Calculated properties

## NaSnP (P63mc), (11-20) surface, 3.8 Å film
DFT-LDA results
ionization potential: 4.0 eV

## B2 YIr (#221), (110) face, 4.8 Å thick film
DFT (r2SCAN) results
surface energy: 1.4 J/m²

## ordered Mg0.5Zn0.5Se (#160)
MACE-MPA-0 (machine-learned potential) results
elastic stiffness coefficient c44: 17.65 GPa

## CsBiF6 (#148), (11-20) face, 8.0 Å thick film
DFT (PBEsol) results
ionization potential: 9.7 eV

## MnNiTe2 (R-3m)
DFT (PBEsol) results
density of electronic states g(E) within roughly 0.2 eV on either side of the Fermi level: 0.519 states/eV per atom
mean Fermi speed: 4.533 10⁵ m/s
spin polarization near the Fermi level: 14.59 %
largest atomic spin magnetic moment: 3.703 μ_B

## AlBN2, (11-20) film, about 7 Å thick ({110} on the underlying cubic axes), with As for the outermost Al
HSE03 results
CBM depth below vacuum: 3.2 eV

## Ge2SSe (P21/m), sheet, 3 layers
DFT-LDA results
energy of cleavage: 0.5 J/m²

## ordered Ga0.8Al0.2As (#82), neutral Li interstitial, 30-atom simulation cell
DFT (PBEsol) results
max. displacement of host atoms: 0.067 Å